First-principles data

DFT (PBEsol) gives Zn2Mn5Hf3 (Amm2) (remark: doubtful) an average volume per atom of 14.1 Å^3/atom.
PET-OMat-S (machine-learned potential) gives zircon-type VYO4 ((100) plane strained biaxially by -1%) a strain-induced change in total energy of 2.616 meV atom⁻¹ and a half-trace of the in-plane stress tensor (compression negative) of -3.117 GPa.